Computed values

r²SCAN run on HgGa4Sb4Te in R3m, #160, Sn-on-Sb substitution (SnSb) (site 3 of 4), site fraction 1/16 finished: substitution energy = 0.80 eV
WC run on NbMo in Pm-3m, #221, Hf-on-Nb substitution (HfNb), with 6.25% hafnium finished: density of states within about 0.4 eV of the Fermi level = 0.750 states/eV per atom
PBEsol+D3 run on SrMgSe2 in R-3m, #166 finished: elastic constant C13 = 36.28 GPa, elastic constant C33 = 99.30 GPa, elastic constant C44 = 39.75 GPa, Poisson's ratio (Hill average) = 0.250, longitudinal speed of sound in a polycrystal = 4.723 km/s, transverse speed of sound in a polycrystal = 2.728 km/s
HSE06 run on BaSrPtZn in R3m (remark: doubtful) finished: mean Fermi velocity = 4.206 10⁵ m/s
optB88-vdW run on Y6As2SbBi3 in P-1, La substituting for Y (next to 3 As and 3 Bi), 1 in 18 finished: density of states within about 0.4 eV of the Fermi level = 0.176 states/eV per atom
r²SCAN run on Nb3Pd2 in I4/mmm, #139 finished: volume = 16.5 Å³ per atom
PBEsol run on MgTiZn2 in P4/mmm, #123, Li-on-Zn substitution (LiZn), site fraction 1/16 finished: density of states within about 0.4 eV of the Fermi level = 0.587 states/eV per atom
PBEsol run on In3Al4AsSb6 in R3m, #160, neutral vacant In site (VIn) (next to 1 As and 3 Sb), 42-atom supercell, elemental reference states (remark: doubtful: it relaxed to a cell whose proportions differ from the given one's by over 8%) finished: defect formation energy = 1.76 eV
r²SCAN run on Sc2FeSiGe in C2/m, #12 finished: mean distance from Fe to its 4 nearest neighbours = 2.316 Å
HSE06 run on KAlS2 in C2/c, #15 finished: lattice constant a = 8.018 Å, lattice constant b = 10.87 Å, lattice constant c = 5.822 Å, density = 1.962 g/cm³, mean distance to the nearest neighbour = 2.497 Å, β of the conventional cell = 119.7 °
LDA run on MnCo6P4 in P-6m2, #187, Ni-on-Co substitution (NiCo) (11-fold site), with 16.7% nickel finished: density of states within about 0.4 eV of the Fermi level = 0.600 states/eV per atom, spin polarisation near the Fermi level = -32.25 %, net spin moment of the cell = 3.649 μB, largest spin moment on one atom = 3.203 μB
vdW-DF3-opt1 run on Cs2AsP2 in C2/m, #12 finished: hole mass (harmonic mean over directions) = 0.647 m_e
r²SCAN run on Ti5MoCo4 in P4/mmm, #123, Zr-on-Ti substitution (ZrTi) (site 2 of 3), site fraction 1/20 finished: density of states within about 0.4 eV of the Fermi level = 1.014 states/eV per atom
PBEsol run on AgCd2AlS4 in I-42m, #121, Sn-on-Al substitution (SnAl), site fraction 1/4 finished: substitution energy = 2.56 eV
HSE06 run on Ca2AuCu in P4/mmm, #123, Ag-on-Cu substitution (AgCu), site fraction 1/8 finished: substitution energy = -0.46 eV
r²SCAN run on AgPbAsS3 in P21/c, #14, P-on-S substitution (PS) (3-fold site), site fraction 1/12 finished: lattice constant a = 5.923 Å, lattice constant b = 12.79 Å, lattice constant c = 7.527 Å, mean distance from the doped site to its 3 nearest neighbours = 2.387 Å, change in volume per atom = 0.357 %